Computed values

(110)-oriented delta-TaNO surface, 9.7 Å thick layer
functional: WC
remark: doubtful: it includes the strain energy of another functional's geometry
surface energy σ: 1.84 J m⁻²

Pt7Sn3 (C2/m), (100) surface, 7.6 Å film
functional: HSE
remark: doubtful: it includes the strain energy of another functional's geometry
surface energy σ: 1.10 J m⁻²

lanthanum gallium telluride (La₂GaTe) (R3̄m), (112̄0) face, 4.3 Å thick layer
functional: r²SCAN
surface energy σ: 0.84 J m⁻²

magnesium rhodium silicide (MgRh₂Si) (Cmcm), (001) face, 17.5 Å thick layer
functional: r2SCAN+rVV10
remark: doubtful: it includes the strain energy of another functional's geometry
surface energy σ: 2.28 J m⁻²

Au-Ga-Al compound Au₃Ga₂Al (Pmmn), (001) face, 5.2 Å thick layer
functional: r²SCAN
surface energy σ: 0.63 J m⁻²

(100)-oriented ZnCd₄S₄Te surface (I4̄m2), 8.3 Å thick layer
functional: PET-OMat-S (machine-learned potential)
surface energy σ: 0.27 J m⁻²

V-W-Cr compound V₄W₃Cr (P4/mmm), (110) face, 8.5 Å thick layer
functional: HSE
remark: doubtful: it includes the strain energy of another functional's geometry
surface energy σ: 3.21 J m⁻²

(100)-oriented ordered Zr₀.₅Ti₀.₅Si₂ surface (Pmma), 10.8 Å thick layer
functional: HSE
remark: doubtful: it includes the strain energy of another functional's geometry
surface energy σ: 1.63 J m⁻²